- OH-terminated bixbyite In₂O₃(111) with a bridging OH density of 3.4 nm⁻², adsorbed product of the step O-H* + Ti(OiPr)4 → O-Ti(OiPr)3* + iPrOH, adsorbed at a surface density of 0.56 × 10¹⁴ per cm²: r2SCAN on r2SCAN+rVV10 geometries (remark: the product may have lower forms) ΔE_vac relative to the adsorbate-free surface -0.30 eV